Calculated properties

PBEsol predicts that oxygen atoms inserted at random interstitial positions in Ir-Al compound IrAl (space group Pm-3m, #221) (2.8 defects per 100 lattice sites) has a typical nearest-neighbor distance d(O–O) of 4.72 Å, a typical d$_{NN}$(O→Al) of 1.81 Å, a typical d$_{NN}$(O→Ir) of 2.04 Å, a typical nearest-neighbor distance d(Al–Al) of 2.94 Å, a typical d$_{NN}$(Al→Ir) of 2.53 Å and a typical nearest-neighbor distance d(Ir–Ir) of 2.96 Å.

rev-vdW-DF2 gives the reaction SiCl2OH* → SiClOH* + Cl* on Si-terminated tetragonal MoSi2(112) (remark: not checked against measurements) a reaction energy with each species adsorbed separately of -0.22 eV.

HSE06 predicts that O at an interstitial site in low-density amorphous InGaZnO$_{4}$, ρ = 5.24 g cm⁻³ (at a site where it rests at charge 0 as a peroxide ion, with O bonded to Ga at 1.87 Å, Zn at 2.11 Å, and O bonded to Ga at 1.91 Å, In at 2.54 Å) (remark: a learned potential made the glass; not checked against measurements, and a related check on crystals missed; one site in one model) has a (0/2-) level relative to the valence band maximum of 1.18 eV.

r2SCAN with spin–orbit coupling + Boltzmann transport with a constant mean free path predicts that B19′ ZrCu martensite (relaxed using the r2SCAN functional, a the shortest axis and c the longest) (remark: not checked against measurements; the lattice has imaginary phonons at 295 K in one or more functionals) has a transverse orbital magnetoresistance Δρ/ρ at Bλ = 100 T nm (averaged over three axes) of 1.4 %, a transverse orbital magnetoresistance Δρ/ρ at Bλ = 1000 T nm (averaged over three axes) of 38 %, a longitudinal orbital magnetoresistance Δρ/ρ at Bℓ = 100 T nm, averaged over three axes of 0.50 % and a longitudinal orbital magnetoresistance Δρ/ρ at Bℓ = 1000 T nm, averaged over three axes of 11 %.

rev-vdW-DF2 predicts that SiHCl$_{3}$* → SiCl$_{3}$* + H* on Si-terminated C54-TiSi$_{2}$(111) (8.8 preadsorbed Si/nm²) (in-plane cell area 1.36 nm²) has a length of the breaking Si-H bond in the transition state of 1.77 Å, an imaginary frequency of the transition state (magnitude, rigid slab) of 113 1/cm, a net atomic Bader charges summed over the adsorbate in the transition state of -0.49 e and a zero-point energy correction to the forward activation energy of -0.11 eV.

RPBE predicts that palladium cluster containing 2 atoms, supported on ruthenium(0001) (lowest-energy isomer identified, without surface reaction) (remark: the same calculation in r2SCAN+rVV10 missed its lab check; this method wrongly makes the bulk metal magnetic) has an E$_{form}$ per atom (vs. bulk metal) of -0.05 eV.

harmonic transition-state theory on RPBE//rev-vdW-DF2 gives the surface reaction CH$_{3}$CH$_{2}$OH_ads → CH$_{3}$CHOH_ads + H_ads on single-crystal Cu(111) a log10 of the site-normalized backward rate constant in s⁻¹ at unit coverages, 300 °C of 11.2 and a log10 of the reactive sticking coefficient at 300 °C of -16.3.

harmonic free energies on optB88-vdW//rev-vdW-DF2 gives layer of O adatoms on the (111) surface of Rh (in-plane cell area 1.01 nm²) (remark: rough, and ignores reactions) an equilibrium adlayer density at 200 °C in 10 Pa O$_{2}$ of 13.9 per nm², an equilibrium adlayer density at 300 °C in 10 Pa O$_{2}$ of 9.9 per nm² and an equilibrium adlayer density at 400 °C in 10 Pa O$_{2}$ of 9.9 per nm².

ωB97M-V/SMD//B3LYP-D4 with 12 explicit outer waters gives the deprotonation of aqueous [Fe(C$_{3}$H$_{4}$N$_{2}$)(H$_{2}$O)$_{5}$]³⁺ to give [Fe(C$_{3}$H$_{4}$N$_{2}$)(OH)(H$_{2}$O)$_{4}$]²⁺ and H⁺ (ligand, in any protonation state: imidazole) (remark: this method missed its lab check; the method's mean absolute error on like measurements is 1.6 log units; a structure keeps a stray imaginary mode) a pK_a at 25 °C of 1.2 and a standard reaction free energy ΔG° at 25 °C of 6.9 kJ mol⁻¹.

r2SCAN+rVV10 gives polar orthorhombic (Pca21) Hf0.5Zr0.5O2 with Ca on 3.12% of the cation sites and compensating vacancies on 1.56% of the O sites ((111) film at -1% biaxial strain, one quasi-random Zr16Hf15CaO63 cell, uniform polarization reversal with the polar and spacer layers swapping roles) an average anion displacement during polarization switching, measured against the cations of 0.549 Å and a path-averaged Z* per anion of -1.97 e.

harmonic transition-state theory on rev-vdW-DF2 gives the reaction Mo((CH3)3CN)2(CH3NCH2)(N(CH3)2)* → Mo((CH3)3CN)2(N(CH3)2)* + CH3NCH2* on Mo(321) (remark: this method missed its lab check on barriers) a lg(k$_{fwd}$/s⁻¹) at 200 °C of 6.9, a lg(k$_{fwd}$/s⁻¹) at 300 °C of 8.0, a lg(k$_{fwd}$/s⁻¹) at 400 °C of 8.7 and a log10 of the site-normalized backward rate constant in s⁻¹ at unit coverages, 300 °C of -5.6.

B2GP-PLYP-D3(BJ)//ωB97X-D3(BJ) gives gaseous ScCl2 (name: scandium dichloride) (remark: not checked against measurements) an IP_vert of 7.58 eV, an adiabatic ionization energy of 7.01 eV and an adiabatic EA of 1.63 eV.